At the r2SCAN level, Ge [Fd-3m] (under a constant hydrostatic tension of 2 GPa, in shear on (111) along [11-2], other stresses relaxed, stress and strain counted from the hydrostatic state) shows a bond length d of the most stretched Ge–Ge pair at a shear strain of 38.5% of 2.585 Å and a bond length d of the most stretched Ge–Ge pair at a shear strain of 42% of 2.594 Å.